Calculated properties

DFT (r2SCAN) predicts that a Ga atom (bonded to 4 O; 2.80 Å from the defect) at an O vacancy (charge 0; the missing O was bonded to 3 Ga; nearest metals Ga at 1.7 Å, Ga at 1.9 Å, Ga at 2.4 Å, Ga at 2.8 Å and Zn at 3.3 Å) in melt-quenched amorphous InGaZnO4 (quench rate 3 K/ps) (remark: such values missed their lab check; a learned potential made the glass) has a C_Q (e²qQ/h) of ⁷¹Ga of 14.9 MHz and an electric field gradient asymmetry parameter of 0.49.